DFT results

a substrate-free Hf0.5Zr0.5O2 film 5 cation layers thick, cut parallel to the (111) plane of the non-polar Pbcn crystal (indices based on a 4.9 × 5.7 × 5.2 Å unit cell, alternating Hf/Zr layers, 2 substitution(s) of 2 F for one O per 48 Å² on each side) was studied in r²SCAN+rVV10 (remark: not checked against measurements), where its average bond length of 3-fold coordinated O at the surface with the lower vacuum level equals 2.11 angstrom and its mean net Bader charge of O with 3 nearest-neighbor cations at the face with the lower E_vac equals -1.34 e.
Within r²SCAN on HSE06 geometries, a vacancy–Zr defect pair (Va_In–Zr_In) in c-indium sesquioxide (charge -1, spin 1/2, on the In site with 6 O at a mean 2.18 Å and the In site with 6 O at a mean 2.19 Å, about C1 symmetry, nucleus: In with 6 O at 2.12 to 2.22 Å, 2.16 Å from the atom with the most spin) (remark: this charge is never the stable one) is found to have a quadrupolar coupling constant C_Q of ¹¹⁵In of -96.6 MHz and a Voronoi spin population of the atom of -0.007 electrons.
Within RPBE at r²SCAN's lattice, a Si–N defect pair (Si_Al–N_O) in rhombohedral lanthanum aluminum oxide (charge +4, C1 symmetry, local vibrational mode: the highest of 5 found about its light atoms) (remark: its lab check passed, but had no case like this) is found to have a harmonic frequency of 1018 cm^-1.
Within r²SCAN+rVV10, Sr on Mo's site in 2H-MoTe2 in P63/mmc (remark: the spin is unsure) is found to have an unpaired-spin count for q = -2 of 2 and a μ_Sr in the PAW sphere at defect charge state q = -2 of 0.04 Bohr magnetons.
an interstitial O2 molecule in 2:1:3 amorphous In-Ga-Zn oxide (ratio In:Ga:Zn) (at a site beside a void where it rests at charge 0 as a triplet O2 molecule, with O bonded to Zn at 2.36 Å, Zn at 2.43 Å, and O bonded to Zn at 2.20 Å, Fermi level at the conduction band minimum, against O2 gas) was studied in HISS (remark: a learned potential made the glass; not checked against measurements, and a related check on crystals missed; without dispersion; one site in one model; includes a lasting rearrangement of the glass), where its E_f (q = -2) equals -0.68 eV.
Within ωB97X-D3(BJ), the gas-phase MoF6 + Ga(CH3)3 ligand-exchange product complex before dissociation into Mo(CH3)F5 and Ga(CH3)2F (singlet state) is found to have a Ga–F distance (bond formed in the reaction) of 1.96 angstrom and a bond order (Mayer) of the Ga–F bond formed on going from reactants to products of 0.40.
A Si–Mg defect pair (Si_In–Mg_In) in zinc-blende indium(III) phosphide (charge 0, Cs symmetry, local vibrational mode: the 12th highest of 12 found about its light atoms, in a phonon gap) was studied in r²SCAN (remark: further local modes may be missing), where its mode KE fraction on one P at 2.51 Å from defect Mg (lower of 2 values) equals 0.02 and its angle between ⟨100⟩ and the displacement of the defect Mg atom equals 20 degrees.
Within r²SCAN, the bcc W Σ11 (332)[1-10] symmetric tilt grain boundary containing Si (solute in its most stable interstitial site, area per solute 0.94 nm²) (remark: this method missed its lab check) is found to have a ΔE_seg (bulk W substitutional reference, negative = exothermic segregation) of -0.69 eV.
The reaction O-SiH2(NHtBu)* + MeOH → O-SiH2(OMe)* + tBuNH2 (co-reactant's ligand exchange; following O-H* + SiH2(NHtBu)2 → O-SiH2(NHtBu)* + tBuNH2; the grafted Si is bonded to one O of the surface) on SiO2(101) (α-cristobalite, 4.9 single silanols/nm²) (periodic cell with a 1.63 nm² cross section) was studied in r²SCAN+rVV10 (remark: this method missed its lab check on barriers; a higher saddle may lie on the way; the by-product is still bonded; the saddle covers only part of the step), where its reverse barrier from the adsorbed products equals 0.15 eV.
The recoil ejection of HfF3 from the surface of fluorinated monoclinic HfO2 (001) bearing 7.6 bridge-bonded F/nm², then modified by 0.9/nm² substitutions of 2 F for an O (collective kick of the HfF3 unit (shared ligands in) along the surface normal, outward, 4 Hf–O and 3 F–Hf bonds to the surface, Hf at −2.30 Å relative to the highest atom, 1.06 nm² cell, 0 K) was studied in r²SCAN+rVV10 on r²SCAN geometries (remark: not checked against measurements), where its single-point removal energy of neutral HfF3 with no geometry optimization equals 16.56 eV.
A Zn atom (bonded to 3 O; to 4 O without the defect; 3.69 Å from the defect) at an O vacancy holding one H (charge -1; as H on metal; the missing O was bonded to 4 Zn; nearest metals Zn at 1.7 Å, Zn at 1.8 Å, Zn at 2.3 Å, Zn at 3.2 Å and Zn at 3.4 Å) in a-In-Zn-O (cation ratio In:Zn = 1:2) was studied in LAK on r²SCAN geometries (remark: such values missed their lab check; a learned potential made the glass; it may ionize in a larger cell; metals trap two of the electrons, and in HSE06 such forms are almost never as stable as charge +1; includes a lasting rearrangement of the glass), where its ⁶⁷Zn NQCC (C_Q) equals 45.4 MHz.
the reaction AlCl3* → AlCl2* + Cl* on Al-terminated θ-CuAl2(001) precovered with 1.1 iPr-amd per nm² (1.83 nm² cell, iPr-amd: N,N'-diisopropylacetamidinate) was studied in rev-vdW-DF2 (remark: this method missed its lab check on clean surfaces' barriers), where its activation energy (E_a) relative to the adsorbed reactant state equals 0.27 eV and its transition-state energy relative to the gas-phase reactant equals -1.75 eV.
the gas-phase dissociative ionization e⁻ + BMe2(CH2Ph) → BMe(CH2Ph) + CH3⁺ + 2 e⁻ was studied in B2GP-PLYP-D3(BJ)//ωB97X-D3(BJ) (remark: not checked against measurements), where its thermodynamic threshold (T = 0 K) equals 14.12 eV.
the reaction MoCp(CO)2(NO)* → MoCp(CO)(NO)* + CO* on Mo(321) precovered with 10.8 H per nm² (1.67 nm² cell) was studied in harmonic transition-state theory on RPBE//rev-vdW-DF2 (remark: an adsorbed state may be short-lived; may be too fast, as any rise to the separated fragments isn't counted), where its log₁₀ of the forward rate constant k_f (s⁻¹) at 200 °C equals 8.6, its log₁₀ of the forward rate constant k_f (s⁻¹) at 300 °C equals 9.4 and its log₁₀ of the forward rate constant k_f (s⁻¹) at 400 °C equals 9.9.
Within r²SCAN, N on O's site next to Zr on Ga's site in beta-Ga2O3 in C2/m (charge 0, on the O site with 4 Ga at 1.87 to 2.07 Å and the Ga site with 6 O at 1.94 to 2.07 Å) is found to have a net atomic charge from Bader analysis for one Ga atom 2.6 Å from the center of the defect of 1.84 e, a net atomic charge from Bader analysis for one O atom 3.0 Å from the center of the defect of -1.31 e, an O Bader charge averaged over 4 atoms located 3.1 Å from the center of the defect of -1.31 e, an O Bader charge averaged over 2 atoms located 3.8 Å from the center of the defect of -1.30 e, a net atomic charge from Bader analysis for one O atom 4.0 Å from the center of the defect of -1.30 e and a net atomic charge from Bader analysis for one O atom 4.1 Å from the center of the defect of -1.30 e.
niobium mononitride in Fm-3m ([111] tensile test at a constant confining pressure of 8 GPa, other stresses relaxed, stress and strain measured from the hydrostatically compressed state) was studied in r²SCAN (remark: in r2SCAN the structure is unstable, or nearly so, even before it's strained), where its ε_trans along [1-10] at ε_axial = +11.2% equals -4.2 %, its ε_trans along [1-10] at ε_axial = +12.5% equals -4.7 %, its ε_trans along [1-10] at ε_axial = +15% equals -5.5 %, its ε_trans along [1-10] at ε_axial = +17.5% equals -6.1 %, its ε_trans along [1-10] at ε_axial = +20% equals -6.7 % and its ε_trans along [1-10] at ε_axial = +22.5% equals -7.1 %.
An O atom (bonded to 2 Ga and 2 Zn at 1.91 to 2.24 Å) in a-Ga-Zn-O (cation ratio Ga:Zn = 1:2) (non-defective cell, melt-quench realization 7) was studied in r²SCAN with semicore states (remark: such values missed their lab check; a learned potential made the glass; the sign means little, as η is near 1), where its C_Q(¹⁷O) equals -3.73 MHz.
Within ωB97X-D3(BJ), gaseous Mo(CO)5(NMe3)⁺ (doublet, cation of: pentacarbonyl(trimethylamine)molybdenum) is found to have a zero-point vibrational energy of 4.510 eV.
A Nb dopant on a Si site (Nb_Si) in beta-trisilicon tetranitride (Δμ_i = 0 for all elements, relative to the elemental phases) was studied in HSE06 (remark: a hybrid suits this metal reservoir poorly; not checked against measurements), where its defect formation energy at the valence band maximum (q = -3) equals 16.93 eV and its defect formation energy at the valence band maximum (q = -4) equals 22.31 eV.
A Zn atom (bonded to 4 O; 3.34 Å from the defect) at an O vacancy (charge 0; the missing O was bonded to 1 In and 2 Ga; nearest metals Ga at 1.1 Å, Ga at 1.7 Å, In at 2.6 Å, In at 3.0 Å and Zn at 3.3 Å) in amorphous 2:1:1 indium-gallium-zinc oxide was studied in r²SCAN (remark: not checked against measurements; a learned potential made the glass; with the core hole its sign may differ), where its initial-state Zn 1s core-level shift (CLS) from the mean Zn binding energy in the defect-free film equals 0.15 eV and its initial-state zinc 1s core-electron binding energy minus that of the same atom without the defect equals -0.17 eV.
Within r²SCAN, a Si vacancy with added 2 H near the interface of nitrided SiO2 on 4H-SiC(11-20) (2.2 Å into the 4H-SiC from interface 1) (remark: one site in one model; a nearby site is lower; a lower state of another sort isn't counted; not checked against measurements) is found to have a binding energy (positive if bound) relative to 2 separate atoms of interstitial H 6.8 Å into the 4H-SiC (Fermi level at the CBM of 4H-SiC) of 6.19 eV.
Within LAK on r²SCAN geometries, an O atom (bonded to 3 In and 1 Ga; 3.07 Å from the defect) at an O vacancy (charge +2; the missing O was bonded to 3 In and 1 Ga; nearest metals In at 2.0 Å, In at 2.1 Å, Ga at 2.3 Å, In at 2.5 Å and Ga at 3.3 Å) in a-In-Ga-O (cation ratio In:Ga = 1:1) (remark: such values missed their lab check; a learned potential made the glass) is found to have a C_Q(¹⁷O) of -2.61 MHz.
Within HSE06 (partly with r²SCAN force constants) + T-matrix and Boltzmann transport, a Cu dopant on a Sn site (Cu_Sn) in cassiterite (stannic oxide) (1 × 10^20 defects per cm^3, each with charge -1 and 2 unpaired electrons, no scattering by free carriers, mean over crystal directions) (remark: the same calculation in r2SCAN missed its lab check on dopants that give free carriers; the defect's scattering is probably a little low; leaves out scattering by the defect's spin or reorientation) is found to have a κ_L (300 K, defect IFC perturbation only) of 41.8 W m-1 K-1.
Within r²SCAN, an O atom (bonded to 2 In and 1 Ga; 3.12 Å from the defect) at an O vacancy holding one H (charge -1; as H on metal; the missing O was bonded to 2 In and 2 Ga; nearest metals Ga at 1.6 Å, Ga at 1.7 Å, In at 2.5 Å, In at 2.9 Å and In at 3.5 Å) in amorphous In-Ga-Zn oxide (In:Ga:Zn = 3:2:1) (remark: not checked against measurements; a learned potential made the glass; metals trap two of the electrons, and in HSE06 such forms are almost never as stable as charge +1; includes a lasting rearrangement of the glass; without the cell's charged background, about 0.2 eV higher per unit of positive charge; with the core hole its sign may differ) is found to have an initial-state O 1s core-level shift (CLS) from the mean O binding energy in the defect-free film of -0.10 eV and an initial-state oxygen 1s core-electron binding energy minus that of the same atom without the defect of -0.13 eV.